the ZIF built from Mg nodes and 2-CN linkers containing H in positions 4 and 5 was studied in the DFT code (rVV10), where its stiffness under uniform strain equals 3.82 GPa, its ε_static equals 3.06 and its largest included sphere Di equals 10.3 Å.